compound; symmetry; system; functional; electronic density of states near the Fermi level (within about 0.4 eV) [states/eV per atom]
hexagonal Y6GaSn2; P-62m, hexagonal; neutral antisite gallium on the tin sublattice, 27-atom cell; GGA-PBEsol; 1.371
Sr2ZnIn2; C2/m; neutral In vacancy (next to 2 Zn), 30-atom cell; r²SCAN; 0.623